Within r²SCAN, MgTi5O11 (magnesium titanium oxide) (Cmc21, #36) is found to have a density of 3.64 g/cm³, an energy above competing phases of 60 meV/atom and a cohesive energy of 6.56 eV/atom.